DFT results

DFT-PBEsol run on Co2Ni2Cu (10-10) (P-3m1, no. 164), 4.3 Å film finished: D(E) averaged from about 0.2 eV below to about 0.2 eV above E_F = 1.296 states/eV per atom, spin polarization P close to the Fermi level = -74.77 %, highest spin moment of any atom = 1.920 μB
DFT-r2SCAN run on MnAlGe (manganese aluminum germanide) (Pnma, no. 62), (100) slab, 6.2 Å film (remark: doubtful: a missing or small moment may come from starting with too little spin, or none) finished: E_surf = 2.41 J/m²
DFT-PBEsol run on RbK2PtO4 (I-4m2), (100) surface, 9.5 Å film finished: E_surf = 0.54 J/m²
DFT-PBEsol run on WMoGe2Si2 (P4/mmm, no. 123), Si_Mo^×, 24-atom cell finished: D(E) averaged from about 0.4 eV below to about 0.4 eV above E_F = 0.313 states/eV per atom
DFT-PBEsol run on GaAl5 (P-6m2, no. 187) finished: theoretical bandgap energy = 0.00 eV
DFT-r2SCAN run on AgBO2 (silver metaborate) (C2/c, no. 15), (001) slab, 9.5 Å film finished: theoretical E_g (direct) = 2.256 eV
ωB97X run on LaAgSeSO8 (P3m1) finished: strong-absorption onset (α = 10 μm⁻¹) = 10.67 eV, power reflection coefficient at 589 nm = 4.241 %, refractive index at 589 nm = 1.519, Im(ñ) at 589 nm = 0.000, refractive index at 193 nm = 1.583, Im(ñ) at 193 nm = 0.000
DFT-PBEsol run on HfCrFeAl (F-43m, no. 216), Os_Fe, 1 in 8 finished: substitution energy E_sub = -0.33 eV